DFT results

| crystal | space group | system | method | electron affinity [eV] |
|---|---|---|---|---|
| HgAg2GeSe4(100) slab | I-42m, No. 121 | 8.8-Å-thick slab | HISS+SOC | 5.23 |